Computed values

| crystal | case | functional | remark | summed infrared intensity of their stretches (after the step, field normal to the surface) [km/mol] |
|---|---|---|---|---|
| α-cristobalite SiO2(101) with 4.9 single silanols per nm² | those unreacted O-H bonds that were held in place (6 per cell) around the step O-MoCl4* + H2S → O-MoCl3(SH)* + HCl (earlier: MoCl5 binds at O-H and loses Cl as HCl), 1.6 nm² cell | finite-field PBEsol | not checked against measurements; the product may have lower forms; each bond is taken as a local mode | 295 |
| hydroxylated α-Al2O3(0001), with 15.3 bridging OH per nm² | those unreacted O-H bonds that were held in place (17 per cell) around the step O-H* + SiMe2(NMe2)2 → O-SiMe2(NMe2)* + HNMe2, 1.4 nm² cell | finite-field PBEsol | not checked against measurements; the product may have lower forms; each bond is taken as a local mode | 63 |
| HfO2(-111) (monoclinic, hydroxylated, terminal OH 2.3/nm², bridging OH 2.3/nm²) | those unreacted O-H bonds that were held in place (3 per cell) around the step O-H* + Hf(OMe)4 → O-Hf(OMe)3* + MeOH, lateral cell size 1.3 nm² | finite-field PBEsol | not checked against measurements; the product may have lower forms; each bond is taken as a local mode | 31 |
| amorphous InGaZnO4 with 6.9 OH per nm² | those unreacted O-H bonds that were held in place (6 per cell) around the step O-H* + SiMe3(NMe2) → O-SiMe3* + HNMe2, 1.2 nm² cell | finite-field PBEsol | not checked against measurements; one small patch, and a learned potential made the glass; the product may have lower forms; each bond is taken as a local mode | 91 |
| otherwise hydrogen-terminated Si(110) surface | those unreacted Si-H bonds that were held in place (8 per cell) around the step SiH2Cl* → SiH* + HCl(g) (at two bonded surface atoms (Ge-SiH2Cl and Ge-H)), lateral cell size 1.3 nm² | finite-field PBEsol | not checked against measurements; the product may have lower forms; each bond is taken as a local mode | 38 |